PbAgTeF [P4/nmm] by WC => electron effective mass 0.26 m0
AlNbRu$_{2}$Co$_{2}$ [No. 44] by HSE06 => DOS within ~0.2 eV of E$_{F}$ 0.455 states/eV per atom
Sr$_{3}$Ca$_{3}$HfO$_{8}$ [No. 12], +2% strain applied along the [001] axis by CHGNet 0.3.0 (machine-learned potential) => V/N 16.5 Å^3/atom
InGaTa$_{2}$O$_{8}$ [No. 8] by PET-OMat-S (machine-learned potential) => compression modulus 161 GPa
ScRh$_{4}$In$_{3}$ [No. 47], -3% strain applied along the [010] axis by MS-B86bl => calculated electronic band gap 0.00 eV
BiSe2 [C2/m] by r²SCAN+D3(BJ) => m$_{h}$* (harmonic average over directions) 0.245 m0
Ta$_{2}$Mo$_{5}$ [No. 139] by vdW-DF3-opt1 => DOS within ~0.2 eV of E$_{F}$ 0.514 states/eV per atom
FeAl5 [P-62m], spins alternating (10-10) planes by r2SCAN => magnetization M 0.00 μB per atom
HgS [P63/mmc] by RPA@r²SCAN => E$_{f}$ -0.03 eV atom⁻¹; vs measured: HgS (phase not stated): formation enthalpy = -58.2 kJ/mol (298 K)
Na$_{2}$InGaTe$_{4}$ [No. 38] by HSE06 => V/N 36.2 Å^3/atom
Co$_{3}$RuNi$_{4}$Si$_{4}$ [No. 2], (100) in-plane biaxial strain of +2%, no out-of-plane cell relaxation by PBEsol => DOS within ~0.4 eV of E$_{F}$ 0.824 states/eV per atom, strain energy 13.82 meV/atom, direction-averaged in-plane stress σ$_{ip}$ (positive for tension) 9.655 GPa
LaInAl$_{2}$O$_{6}$ [No. 155] by PBEsol => V/N 10.5 Å^3/atom